{"compound": "CsCuO2", "space_group": "Cmcm", "method": "DFT (r2SCAN)", "modulus of rigidity (G) [GPa]": 13.0, "elastic modulus [GPa]": 34.6, "negative ratio of transverse to axial strain": 0.34, "theoretical density [g cm⁻³]": 4.33, "B [GPa]": 29.7, "elastic anisotropy index Aᵁ": 5.1}
{"compound": "ScTaB3", "space_group": "Cmcm, #63", "method": "DFT (r2SCAN)", "modulus of rigidity (G) [GPa]": 223, "elastic modulus [GPa]": 511, "negative ratio of transverse to axial strain": 0.15, "theoretical density [g cm⁻³]": 8.24, "B [GPa]": 241, "elastic anisotropy index Aᵁ": 0.09}
{"compound": "Co3PdPt4", "space_group": "Cmmm, #65", "method": "DFT (r2SCAN)", "modulus of rigidity (G) [GPa]": 94.7, "elastic modulus [GPa]": 247, "negative ratio of transverse to axial strain": 0.31, "theoretical density [g cm⁻³]": 15.8, "B [GPa]": 214, "elastic anisotropy index Aᵁ": 0.62}
{"compound": "NdCrB4", "space_group": "Pbam, #55", "method": "DFT (r2SCAN)", "modulus of rigidity (G) [GPa]": 189, "elastic modulus [GPa]": 427, "negative ratio of transverse to axial strain": 0.13, "theoretical density [g cm⁻³]": 6.29, "B [GPa]": 191, "elastic anisotropy index Aᵁ": 0.09}
{"compound": "GaIrSe3", "space_group": "P21/m, #11", "method": "r2SCAN+rVV10", "modulus of rigidity (G) [GPa]": 20.7, "elastic modulus [GPa]": 52.7, "negative ratio of transverse to axial strain": 0.27, "theoretical density [g cm⁻³]": 7.21, "B [GPa]": 29.3, "elastic anisotropy index Aᵁ": 4.1}
{"compound": "Sr2Pt4Zn3Sn", "space_group": "P-4m2, #115", "method": "DFT (r2SCAN)", "modulus of rigidity (G) [GPa]": 27.8, "elastic modulus [GPa]": 76.3, "negative ratio of transverse to axial strain": 0.37, "theoretical density [g cm⁻³]": 10.4, "B [GPa]": 97.9, "elastic anisotropy index Aᵁ": 0.27}
{"compound": "La2Pt5Si", "space_group": "Imm2", "method": "DFT (r2SCAN)", "modulus of rigidity (G) [GPa]": 21.0, "elastic modulus [GPa]": 59.5, "negative ratio of transverse to axial strain": 0.42, "theoretical density [g cm⁻³]": 12.5, "B [GPa]": 123, "elastic anisotropy index Aᵁ": 10}
{"compound": "Sr2AlGe", "space_group": "Amm2, #38", "method": "DFT (r2SCAN)", "modulus of rigidity (G) [GPa]": 28.7, "elastic modulus [GPa]": 68.5, "negative ratio of transverse to axial strain": 0.19, "theoretical density [g cm⁻³]": 3.69, "B [GPa]": 36.9, "elastic anisotropy index Aᵁ": 0.17}
{"compound": "Lu4Zr3O12", "space_group": "P-1", "method": "DFT (r2SCAN)", "modulus of rigidity (G) [GPa]": 79.7, "elastic modulus [GPa]": 209, "negative ratio of transverse to axial strain": 0.31, "theoretical density [g cm⁻³]": 8.04, "B [GPa]": 180, "elastic anisotropy index Aᵁ": 0.43}
{"compound": "Sc6NiSb2", "space_group": "P-62m, #189", "method": "DFT (r2SCAN)", "modulus of rigidity (G) [GPa]": 46.8, "elastic modulus [GPa]": 117, "negative ratio of transverse to axial strain": 0.25, "theoretical density [g cm⁻³]": 4.80, "B [GPa]": 78.3, "elastic anisotropy index Aᵁ": 0.20}
{"compound": "Fe4B3", "space_group": "C2/c, #15", "method": "DFT (r2SCAN)", "modulus of rigidity (G) [GPa]": 145, "elastic modulus [GPa]": 354, "negative ratio of transverse to axial strain": 0.22, "theoretical density [g cm⁻³]": 7.02, "B [GPa]": 209, "elastic anisotropy index Aᵁ": 0.16}
{"compound": "GaGe4V20S40", "space_group": "I-4, #82", "method": "DFT (r2SCAN)", "modulus of rigidity (G) [GPa]": 46.4, "elastic modulus [GPa]": 113, "negative ratio of transverse to axial strain": 0.22, "theoretical density [g cm⁻³]": 3.79, "B [GPa]": 66.5, "elastic anisotropy index Aᵁ": 0.11}